Computed values

Compound; Symmetry; Method; Volume [Å³ per atom]
monoclinic YSn; P21/m, #11; DFT-HSE06; 27.4
triclinic ordered KInI2.5Br0.5; P1, #1; DFT-HSE06; 44.4